Computed values

| Crystal | Space group | Method | Remark | ω_max(Γ) [cm-1] |
|---|---|---|---|---|
| Ba₅Zn₄Ga | P4/mmm | PBEsol | without LO-TO splitting | 110 |
| Mn₃ReO₆ | P2₁/c | PBEsol | not the ground state; doubtful; without LO-TO splitting | 602 |
| W₅Mo₃ | R32 | MACE-MPA-0 (machine-learned potential) | without LO-TO splitting | 197 |
| BaMoF₆ | R3̄m | PET-OMat-S (machine-learned potential) | without LO-TO splitting | 563 |